{"compound": "YScIn2N4", "space_group": "Pmmm", "system": "+2% uniaxial strain along [001]", "method": "TPSS", "theoretical bandgap [eV]": 0.00}
{"compound": "Co5Pd", "space_group": "P-3m1", "method": "DFT (r2SCAN)", "remark": "doubtful: it includes the strain energy of another functional's geometry", "E_f [eV/atom]": 0.05}
{"compound": "MgAg2", "space_group": "Cmcm", "system": "pressurized to 12 GPa", "method": "r²SCAN+D4", "mean density of states in a window of roughly ±0.2 eV centred on E_F [states/eV per atom]": 0.270}
{"compound": "In3GaSe3S", "space_group": "P3m1", "system": "-1% biaxial strain in the (0001) plane", "method": "PBE+D3(BJ)", "out-of-plane strain ε_⊥ for the (0001) orientation [%]": 0.634}
{"compound": "Mo2SSe3", "system": "free-standing 2D crystal, in-plane ε_xx = ε_yy = -0.8%", "method": "GLLB-SC", "direction-averaged hole mass m_h (harmonic mean) [m_0]": 0.619}
{"compound": "Hg4GeS6", "space_group": "Cc", "method": "DFT-PBE", "V/N [Å³/atom]": 25.3}
{"compound": "Ag3AuCu2Sn2", "space_group": "Pm", "system": "-1.5% biaxial strain in the (010) plane", "method": "PW91", "mean density of states in a window of roughly ±0.2 eV centred on E_F [states/eV per atom]": 0.281, "⟨σ_∥⟩ (tension positive) [GPa]": -1.370}
{"compound": "AgCo2Sn", "space_group": "Pmm2", "method": "DFT-PBE", "mean density of states in a window of roughly ±0.2 eV centred on E_F [states/eV per atom]": 1.297, "spin polarisation of the electronic states near the Fermi level [%]": -64.60, "maximum site-projected spin moment [μB]": 1.357}